According to transition-state theory with Eckart tunneling on PBE0-D3(BJ)//ωB97X-D3(BJ), the gas-phase abstraction Pt(CH3)2(cod) + NH2 → Pt(CH2)(CH3)(cod) + NH3 (cod: 1,5-cyclooctadiene) (remark: not checked against measurements) has a log10 of the rate constant in cm³ molecule⁻¹ s⁻¹ (100 °C, high-pressure limit) of -13.8, a log10 of the rate constant in cm³ molecule⁻¹ s⁻¹ (200 °C, high-pressure limit) of -13.7, a log10 of the rate constant in cm³ molecule⁻¹ s⁻¹ (300 °C, high-pressure limit) of -13.6 and a log10 of the rate constant in cm³ molecule⁻¹ s⁻¹ (400 °C, high-pressure limit) of -13.5.
At the transition-state theory with Eckart tunneling on ωB97M-V//ωB97X-D3(BJ) level, the gas-phase ligand-exchange reaction Ta(C2H5)(CH3)3Cl + Zn(C2H5)2 → Ta(C2H5)2(CH3)3 + Zn(C2H5)Cl (remark: not checked against measurements) shows a log10 of the rate constant in cm³ molecule⁻¹ s⁻¹ (100 °C, high-pressure limit) of -22.2, a log10 of the rate constant in cm³ molecule⁻¹ s⁻¹ (200 °C, high-pressure limit) of -21.4, a log10 of the rate constant in cm³ molecule⁻¹ s⁻¹ (300 °C, high-pressure limit) of -20.9 and a log10 of the rate constant in cm³ molecule⁻¹ s⁻¹ (400 °C, high-pressure limit) of -20.4.
According to transition-state theory with Eckart tunneling on PW6B95-D3(BJ)//ωB97X-D3(BJ), the gas-phase ligand exchange ReF6 + Al(CH3)2Cl → ReClF5 + Al(CH3)2F (remark: not checked against measurements; overstated, as the saddle lies below the reactants; strong spin-orbit coupling is left out) has a log10 of the rate constant in cm³ molecule⁻¹ s⁻¹ (100 °C, high-pressure limit) of -15.5, a log10 of the rate constant in cm³ molecule⁻¹ s⁻¹ (200 °C, high-pressure limit) of -15.4, a log10 of the rate constant in cm³ molecule⁻¹ s⁻¹ (300 °C, high-pressure limit) of -15.4 and a log10 of the rate constant in cm³ molecule⁻¹ s⁻¹ (400 °C, high-pressure limit) of -15.4.
At the transition-state theory with Eckart tunneling on ωB97M-V//ωB97X-D3(BJ) level, the protolysis reaction VCl4(g) + CH3CH(CH3)OH(g) → V(CH3CH(CH3)O)Cl3(g) + HCl(g) (remark: this method missed its lab check on rates) shows a log10 of the rate constant in cm³ molecule⁻¹ s⁻¹ (100 °C, high-pressure limit) of -16.0, a log10 of the rate constant in cm³ molecule⁻¹ s⁻¹ (200 °C, high-pressure limit) of -15.7, a log10 of the rate constant in cm³ molecule⁻¹ s⁻¹ (300 °C, high-pressure limit) of -15.6 and a log10 of the rate constant in cm³ molecule⁻¹ s⁻¹ (400 °C, high-pressure limit) of -15.4.
According to transition-state theory with Eckart tunneling on r2SCAN-D4//ωB97X-D3(BJ), the gas-phase abstraction Ru(cod)(CO)3 + OH → Ru(cyclo[CH2CH2CHCHCH2CHCHCH])(CO)3 + H2O (cod: 1,5-cyclooctadiene) (remark: not checked against measurements; overstated, as the saddle lies below the reactants) has a log10 of the rate constant in cm³ molecule⁻¹ s⁻¹ (100 °C, high-pressure limit) of -9.3, a log10 of the rate constant in cm³ molecule⁻¹ s⁻¹ (200 °C, high-pressure limit) of -9.2, a log10 of the rate constant in cm³ molecule⁻¹ s⁻¹ (300 °C, high-pressure limit) of -9.3 and a log10 of the rate constant in cm³ molecule⁻¹ s⁻¹ (400 °C, high-pressure limit) of -9.5.
At the transition-state theory with Eckart tunneling on ωB97M-V//ωB97X-D3(BJ) level, the gas-phase ligand exchange Rh(hfac)(CO)2 + BH3 → RhH(CO)2 + BH2OC(CF3)(CHC(CF3)(O)) (hfac: hexafluoroacetylacetonate) (remark: not checked against measurements; one step's saddle wasn't found in DFT; overstated, as the saddle lies below the reactants) shows a log10 of the rate constant in cm³ molecule⁻¹ s⁻¹ (100 °C, high-pressure limit) of -10.0, a log10 of the rate constant in cm³ molecule⁻¹ s⁻¹ (200 °C, high-pressure limit) of -10.7, a log10 of the rate constant in cm³ molecule⁻¹ s⁻¹ (300 °C, high-pressure limit) of -11.2 and a log10 of the rate constant in cm³ molecule⁻¹ s⁻¹ (400 °C, high-pressure limit) of -11.5.
According to transition-state theory with Eckart tunneling on PW6B95-D3(BJ)//ωB97X-D3(BJ), the gas-phase abstraction Al(C2H5)3 + F → Al(CH3CH)(C2H5)2 + HF (remark: in ωB97M-V at 300 °C it's limited by collisions, so only an upper bound; overstated, as the saddle lies below the reactants; the pair may be trapped as a complex) has a log10 of the rate constant in cm³ molecule⁻¹ s⁻¹ (100 °C, high-pressure limit) of -9.3, a log10 of the rate constant in cm³ molecule⁻¹ s⁻¹ (200 °C, high-pressure limit) of -9.2, a log10 of the rate constant in cm³ molecule⁻¹ s⁻¹ (300 °C, high-pressure limit) of -9.2 and a log10 of the rate constant in cm³ molecule⁻¹ s⁻¹ (400 °C, high-pressure limit) of -9.1.
At the transition-state theory with Eckart tunneling on PW6B95-D3(BJ)//ωB97X-D3(BJ) level, Rh(hfac)(CO) + HCl → RhH(hfac)Cl(CO) (gas phase, oxidative addition) (hfac: hexafluoroacetylacetonate) (remark: the same calculation in ωB97M-V missed its lab check on rates; in ωB97M-V at 300 °C it's limited by collisions, so only an upper bound; overstated, as the saddle lies below the reactants; may be far slower at low pressure) shows a log10 of the rate constant in cm³ molecule⁻¹ s⁻¹ (100 °C, high-pressure limit) of -9.4, a log10 of the rate constant in cm³ molecule⁻¹ s⁻¹ (200 °C, high-pressure limit) of -9.4, a log10 of the rate constant in cm³ molecule⁻¹ s⁻¹ (300 °C, high-pressure limit) of -9.3 and a log10 of the rate constant in cm³ molecule⁻¹ s⁻¹ (400 °C, high-pressure limit) of -9.3.
According to transition-state theory with Eckart tunneling on r2SCAN-D4//ωB97X-D3(BJ), the gas-phase abstraction ScCp2Cl + SiH3 → ScCp2 + SiH3Cl (remark: not checked against measurements; overstated, as the saddle lies below the reactants) has a log10 of the rate constant in cm³ molecule⁻¹ s⁻¹ (100 °C, high-pressure limit) of -15.6, a log10 of the rate constant in cm³ molecule⁻¹ s⁻¹ (200 °C, high-pressure limit) of -14.3, a log10 of the rate constant in cm³ molecule⁻¹ s⁻¹ (300 °C, high-pressure limit) of -13.5 and a log10 of the rate constant in cm³ molecule⁻¹ s⁻¹ (400 °C, high-pressure limit) of -13.2.
According to transition-state theory with Eckart tunneling on PBE0-D3(BJ)//ωB97X-D3(BJ), the exchange reaction Si(CH3)3(N(CH3)2) (g) + GeH4 (g) → SiH(CH3)2(N(CH3)2) (g) + GeH3CH3 (g) (remark: not checked against measurements) has a log10 of the rate constant in cm³ molecule⁻¹ s⁻¹ (100 °C, high-pressure limit) of -57.3, a log10 of the rate constant in cm³ molecule⁻¹ s⁻¹ (200 °C, high-pressure limit) of -48.2, a log10 of the rate constant in cm³ molecule⁻¹ s⁻¹ (300 °C, high-pressure limit) of -42.2 and a log10 of the rate constant in cm³ molecule⁻¹ s⁻¹ (400 °C, high-pressure limit) of -38.0.
According to transition-state theory with Eckart tunneling on PW6B95-D3(BJ)//ωB97X-D3(BJ), Co(acac)2(g) + O(g) → Co(CH3C(O)CHC(CH2)O)(acac)(g) + OH(g) (acac: acetylacetonate) (remark: not checked against measurements; the pair may be trapped as a complex) has a log10 of the rate constant in cm³ molecule⁻¹ s⁻¹ (100 °C, sextet path, high-pressure limit) of -13.7, a log10 of the rate constant in cm³ molecule⁻¹ s⁻¹ (200 °C, sextet path, high-pressure limit) of -13.5, a log10 of the rate constant in cm³ molecule⁻¹ s⁻¹ (300 °C, sextet path, high-pressure limit) of -13.2 and a log10 of the rate constant in cm³ molecule⁻¹ s⁻¹ (400 °C, sextet path, high-pressure limit) of -13.1.
At the transition-state theory with Eckart tunneling on PW6B95-D3(BJ)//ωB97X-D3(BJ) level, the protolytic elimination of HCl from Ta(CH3)3Cl2 + CH3OH to form Ta(CH3O)(CH3)3Cl in the gas phase (remark: the same calculation in ωB97M-V missed its lab check on rates) shows a log10 of the rate constant in cm³ molecule⁻¹ s⁻¹ (100 °C, high-pressure limit) of -17.5, a log10 of the rate constant in cm³ molecule⁻¹ s⁻¹ (200 °C, high-pressure limit) of -16.7, a log10 of the rate constant in cm³ molecule⁻¹ s⁻¹ (300 °C, high-pressure limit) of -16.2 and a log10 of the rate constant in cm³ molecule⁻¹ s⁻¹ (400 °C, high-pressure limit) of -15.8.